{"formula": "HfZrO3S", "sg": "#25", "case": "neutral hafnium-on-zirconium antisite, 24-atom cell", "xc": "PBEsol", "mean outward displacement of first-shell atoms from the defect site [Å]": -0.015, "maximum host-atom displacement Δr_max [Å]": 0.018}
{"formula": "pyrite-type copper disulphide(001) surface", "case": "8.6 Å film", "xc": "PBE", "density of states within about 0.2 eV of the Fermi energy [states/eV per atom]": 0.539}
{"formula": "B1 indium mononitride(001) surface", "case": "18.6 Å film", "xc": "PBEsol", "surface energy [J/m^2]": 0.93}
{"formula": "In2AsSb", "sg": "P3m1", "case": "(11-20) surface, 4.5 Å film", "xc": "PBE", "electron affinity [eV]": 3.55}
{"formula": "zinc-blende cadmium(II) telluride", "sg": "#216", "case": "neutral cadmium vacancy, 32-atom cell, Cd-rich", "xc": "LDA", "formation energy [eV]": 2.41}
{"formula": "caesium hexafluorozirconate", "sg": "#164", "xc": "PBE", "remark": "doubtful: it includes the strain energy of another functional's geometry", "E_f [eV atom⁻¹]": -3.42}
{"formula": "chalcopyrite CGSe", "sg": "#122", "case": "silver-for-copper substitution, 1 in 8", "xc": "PBEsol", "computed ε(lowest unoccupied) − ε(highest occupied) [eV]": 0.118}
{"formula": "MgGeO3", "sg": "C2/m", "case": "(001) surface, 5.7 Å film", "xc": "rigid-ion Morse (force field)", "surface energy [J/m^2]": 1.10}
{"formula": "zirconium cobalt trihydride(100) surface", "sg": "#63", "case": "5.3 Å film", "xc": "PBE", "surface energy [J/m^2]": 1.83}
{"formula": "LaCuGa3", "sg": "I4mm", "case": "neutral La vacancy, 25-atom cell, from the pure elements", "xc": "LDA", "remark": "doubtful: it includes the strain energy of another functional's geometry", "formation energy [eV]": 4.40}
{"formula": "Ti2CuAl", "sg": "P4/mmm", "xc": "EAM (force field)", "isotropic shear modulus μ (Hill approximation) [GPa]": 26.64, "VRH-averaged elastic modulus E [GPa]": 72.30, "elastic stiffness constant C11 [GPa]": 117.7, "elastic stiffness constant C12 [GPa]": 55.27, "elastic stiffness constant C13 [GPa]": 79.15, "elastic stiffness constant C33 [GPa]": 95.53}
{"formula": "hafnium(IV) chloride", "sg": "#2", "xc": "PBE+D3(BJ)", "unit cell dimension a [Å]": 6.175, "b-axis length [Å]": 6.306, "lattice parameter c [Å]": 7.388}
{"formula": "CoCu3(001) surface", "sg": "#63", "case": "3.5 Å film", "xc": "PBEsol", "net spin moment [μB per atom]": 0.42}
{"formula": "TaNbN", "sg": "P3m1", "case": "(11-20) surface, 4.7 Å film", "xc": "BLYP", "vacuum work function [eV]": 2.83}
{"formula": "ZrO2", "sg": "Pbcn", "case": "neutral Zr vacancy, 24-atom cell", "xc": "PBE", "net spin magnetisation per cell [μ_B]": 4, "largest on-site spin moment [μ_B]": 0.664}
{"formula": "ZrTiN2(11-20) surface", "sg": "#187", "case": "9.1 Å film", "xc": "PBEsol", "vacuum work function [eV]": 3.65}
{"formula": "molybdenum tetraboride(110) surface", "sg": "#71", "case": "15.2 Å film", "xc": "PBEsol", "computed bandgap [eV]": 0.00}
{"formula": "K3Na3B2S6", "sg": "#2", "case": "neutral boron-on-sulfur antisite (site 1 of 3), 28-atom cell", "xc": "PBE", "net spin magnetisation per cell [μ_B]": 1, "largest on-site spin moment [μ_B]": 0.517}
{"formula": "NiAgAl2(010) surface", "sg": "#12", "case": "5.7 Å film", "xc": "vdW-DF", "density of states within about 0.2 eV of the Fermi energy [states/eV per atom]": 0.559}
{"formula": "ZnCd3S2Se2", "sg": "Pm", "xc": "PBE", "highest zone-center phonon frequency of the computed cell [cm⁻¹]": 261.5, "energy relative to the composition-weighted average of Zn2SSe and Cd2SSe in their R3m forms [meV per atom]": 27.12}
{"formula": "SnPt2S2TeSe3", "case": "2D form", "xc": "PBEsol", "E_f [eV atom⁻¹]": -0.37}
{"formula": "tsumoite (bismuth monotelluride)", "xc": "PBE+D3(BJ)", "unit cell dimension a [Å]": 4.420, "lattice parameter c [Å]": 23.75, "measured": "a = 6.47 Å (298 K)"}
{"formula": "gamma-gallium monoselenide", "sg": "#160", "case": "2D form, 3 layers", "xc": "PBE+D3", "ionization potential [eV]": 5.31, "measured": "GaSe (phase not stated): ionisation energy 5.4 eV"}
{"formula": "InGa3Al2As6", "sg": "#6", "xc": "r2SCAN+D3(BJ)", "directional harmonic mean hole mass ⟨1/mh*⟩⁻¹ [m₀]": 0.163}